oxygen migration along O–Si⁴⁺–O in amorphous SiO2 under +5.0% strain (model G, site 62, Si–O–Si angles of 130° and 134°)
functional: HSE06
energy change in the hop: -0.560 eV
migration barrier: 1.13 eV

a-SiO2 model A at +0.2% applied strain with C migrating along O-Si(IV)-O around site 100 (Si-O-Si = 144° and 140°)
functional: HSE06
energy change in the hop: -0.126 eV
migration barrier: 2.47 eV